DFT results

[PBEsol] tetragonal RhNiCu4 in #123: density of states within about 0.2 eV of the Fermi energy = 0.843 states/eV per atom, Hill shear modulus = 66.07 GPa, Young's modulus (Voigt–Reuss–Hill average) = 177.9 GPa, second-order elastic constant C11 = 277.9 GPa, second-order elastic constant C12 = 137.4 GPa, second-order elastic constant C13 = 173.8 GPa